First-principles data

Task: estimate the r2SCAN meta-GGA result for Ta4CoOs3 in Im-3m.
Answer: largest atomic moment 1.78 μB, magnetisation 0.00 T, size of the spin polarisation at Fermi level 0.0 % and lead of parallel spins over the best other order -11 meV per magnetic atom

Task: estimate the r2SCAN meta-GGA result for hafnium zirconium oxide (HfZr2O6) in I41/amd.
Answer: volume 14.2 Å³/atom